First-principles data

When Rh2BaSiS6 (P1, No. 1) is calculated with r²SCAN, the computed band gap is 1.02 eV.

When Si2O3I2 (Ccc2, No. 37) is calculated with r2SCAN+rVV10, the net moment is 0.00 μB per atom.